Calculated properties

Task: estimate the transition-state theory on r2SCAN+rVV10 (no better than guessing on published processes) result for the initial uptake of tricarbonyl(cycloheptatriene)molybdenum after the inhibitor (dimethylamino)trimethylsilane (100 Pa; a full layer wherever it stays) on bare Mo(110) vs. a-SiO2 (4.1 OH/nm²) (at 10 Pa precursor) (remark: this method missed its lab check on sticking probabilities; first steps on ideal surfaces, not a film's selectivity; one patch of a glass that a learned potential made; the slab has a lower form; this approach missed its lab check on selectivity; uptake on Mo(110) is rough; uptake on SiO2 is rough).
Answer: log10 of the relative uptake rate on Mo(110) versus SiO2 at 150 °C 22.3 and log10 of the relative uptake rate on Mo(110) versus SiO2 at 250 °C 17.6